We ran MACE-MPA-0 (machine-learned potential) on HfVO4 (I41md, #109) and found that its lowest optical phonon at the zone centre (negative if imaginary) is 89.31 cm⁻¹.
When Ag2ZnSiSeTe3 (Cm) is calculated with DFT (PBEsol), the lowest optical phonon at the zone centre (negative if imaginary) is 36.18 cm⁻¹.
When S (P3121, #152) is calculated with DFT (r2SCAN), the lowest optical phonon at the zone centre (negative if imaginary) is 93.99 cm⁻¹.
We ran DFT (PBEsol) on Tl2LiAlH6 (Fm-3m) and found that its lowest optical phonon at the zone centre (negative if imaginary) is 49.65 cm⁻¹, its mean electronic relative permittivity is 7.919, its onset of strong absorption (10 per μm) is 2.861 eV, its reflectance at 589 nm is 29.00 %, its refractive index at 589 nm is 3.332 and its extinction coefficient at 589 nm is 0.070.